HSE03 gives trigonal SrGeMoO6 in P312 a computed E_gap of 2.9 eV. LDA gives 1T-vanadium ditelluride (+1% uniaxial strain along [0001]) a D(E) averaged from about 0.2 eV below to about 0.2 eV above E_F of 0.744 states/eV per atom, a mean Fermi speed of 3.049 10⁵ m/s, a spin polarization P close to the Fermi level of -0.21 %, a maximum local spin moment of 0.685 Bohr magnetons, a strain energy per atom of 0.279 meV atom⁻¹ and a uniaxial stress σ (positive in tension) of 0.283 GPa. r2SCAN gives tetragonal ZrMoC2 in P4/mmm a V/N of 12 Å³ per atom. PBE predicts that rhombohedral Y3InN4 in R-3m (+1.2% biaxial strain in the (0001) plane) has a length of lattice vector a of 3.499 Å, a c of 32.94 Å, a ρ of 6.241 g/cm3, a nearest-neighbor distance averaged over all atoms of 2.435 Å, a smallest first-neighbour distance of yttrium of 2.416 Å and a maximum distance from Y to its first-shell neighbors of 2.468 Å. Experiment gives unstrained MgGeN2 (Pna21) a density of 4.41 g/cm³ (X-ray density, X-ray powder diffraction). PBE gives MgGeN2 in P3m1 (+0.8% uniaxial strain along [0001]) a length of lattice vector a of 3.240 Å, a c of 5.461 Å, a ρ of 4.179 g/cm3, a nearest-neighbor distance averaged over all atoms of 1.900 Å and a mean strain normal to the load axis of -0.143 %. In the lab, MgO (Fm-3m) shows a Debye temperature of 950 K (calorimetric, from low-temperature heat capacity). In the lab, MgO (periclase, Fm-3m) shows a transverse speed of sound of 6.01 km/s (298 K, isotropic average from elastic moduli). In the lab, MgO (rock salt, Fm-3m) shows a Poisson's ratio of 0.183 (293 K, Hill average of single-crystal constants, resonance) and a longitudinal speed of sound of 9.708 km/s (298 K, Hill average from single-crystal constants, ultrasonic pulse). SevenNet-l3i5 (machine-learned potential) predicts that hexagonal magnesium oxide (MgO) in P63mc has an elastic stiffness constant C44 of 43.30 GPa, a ν_VRH of 0.321, a polycrystalline longitudinal sound velocity of 8.087 km s⁻¹, a transverse wave speed c_T in a polycrystalline solid of 4.153 km s⁻¹ and a θ_D from the mean sound velocity of 600.0 K. PBEsol gives monoclinic CuSbS2O8 in Pm (-1.6% biaxial strain in the (001) plane) a strain energy per atom of 2.469 meV atom⁻¹ and an average in-plane stress (tensile positive) of -1.538 GPa. GFN1-xTB (tight binding) predicts that PbSi7C8 in P3m1 has a computed smallest direct gap of 2.468 eV.